Calculated properties

Compound	Symmetry	System	Method	Result
Ba$_2$BiTaO$_6$	R-3	Ru incorporated on the Ta sublattice, 1 out of 4	PBEsol	computed highest occupied to lowest unoccupied eigenvalue gap 0.629 eV
BaHfAs$_2$	R-3m	-	HISS+SOC	near-Fermi-level density of states (DOS, window half-width ≈ 0.2 eV) 0.070 states/eV per atom
orthorhombic iridium monosilicide	-	(110) surface, t$_{film}$ = 5.6 Å	r2SCAN	average distance from each atom to its closest neighbor 2.349 Å; distance between the top and bottom atomic planes of the slab 4.872 Å; shortest interatomic distance 2.302 Å
WTiSiGe$_3$	C2	neutral missing Ge atom (next to 7 Ge, 2 Si, 2 Ti and 3 W), periodic cell with 36 atoms	r2SCAN	near-Fermi-level density of states (DOS, window half-width ≈ 0.4 eV) 0.361 states/eV per atom